Simulation summary

Sc2Ag (space group I4/mmm), on the lattice of Sc2Zn; r²SCAN; mean distance to the nearest neighbour 2.916 Å; mean distance from the Ag site to its 8 nearest neighbours 2.916 Å
PdNi3PtZr (space group Cm), Cm-type order, 42% pairs of dissimilar atoms; HSE; calculated band gap 0.0 eV
GaInCdGeN4 (space group I-4), [100] axis strained uniaxially by -2%; GGA-PBEsol; hole mass (harmonic mean over directions) 0.226 m_e; energy relative to the unstrained cell 2.110 meV/atom; uniaxial stress, positive in tension -2.434 GPa
Al3Ru2Nb (space group P4/mmm); PET-OMat-S (machine-learned potential); lowest optical phonon at the zone centre (negative if imaginary) 115.2 cm⁻¹